formula & space group & system & method & formation energy [eV per atom] & experimental value \\
\hline
Ge3Si3N8 & P-6 & - & HSE06 & -0.63 & - \\
ScTaS & #129 & - & r2SCAN & -1.29 & - \\
alpha-cuprous tetrachloroaluminate & - & - & HSE06 & -1.36 & - \\
In$_{2}$P$_{3}$N$_{7}$ & #15 & - & r2SCAN & -0.33 & - \\
Cs$_{6}$CaGe$_{8}$ & #205 & - & r2SCAN & -0.34 & - \\
Ti5Ga4 & P63/mcm & - & r2SCAN & -0.50 & - \\
MgNi2Ge2 & I4/mmm & - & r2SCAN & -0.23 & - \\
trisodium niobate (Na$_{3}$NbO$_{4}$) & #217 & - & r2SCAN & -2.43 & - \\
Ti$_{2}$(CN$_{2}$)N$_{2}$ & #71 & - & r2SCAN & -1.08 & - \\
SrZr$_{3}$N$_{4}$ & #166 & - & r2SCAN & -1.76 & - \\
SrMg$_{2}$I$_{6}$ & #162 & - & r2SCAN & -1.43 & - \\
CuBS$_{2}$ & #92 & - & r2SCAN & -0.34 & - \\
johannsenite (CaMnSi$_{2}$O$_{6}$) & - & - & r2SCAN+U & -3.04 & formation enthalpy = -2947.2 kJ/mol (clinopyroxene, 298 K) \\
AlRhF$_{6}$ & #14 & - & r2SCAN & -2.82 & - \\
BiScSnO6 & P2/c & - & r2SCAN+rVV10 & -2.11 & - \\
Li$_{2}$BeMo$_{2}$Si$_{3}$N$_{8}$ & #194 & - & r2SCAN+rVV10 & -1.20 & - \\
HgMo$_{7}$Si$_{14}$N$_{28}$ & #174 & - & r2SCAN & -1.06 & - \\
HgIn$_{2}$SnP$_{4}$ & #121 & - & r2SCAN+rVV10 & -0.18 & - \\
CaCuP & #194 & - & r2SCAN & -1.00 & - \\
Co$_{5}$Al$_{3}$ & #123 & - & r2SCAN & -0.36 & - \\
CaFe4Si2 & P42/mnm & no spin & r2SCAN & 0.12 & - \\
NaY$_{11}$Zr$_{3}$TcO$_{24}$ & #1 & - & r2SCAN & -3.58 & - \\
CsHg & #2 & - & r2SCAN+rVV10 & -0.24 & - \\
GeSb6Te2 & P-3m1 & - & r2SCAN+D4 & 0.02 & - \\